Simulation summary

We ran GGA-PBEsol on BaSb2O6 (space group P-31m) (remark: without LO-TO splitting) and found that its highest phonon wavenumber at q = 0 (without LO–TO splitting) is 643 cm-1.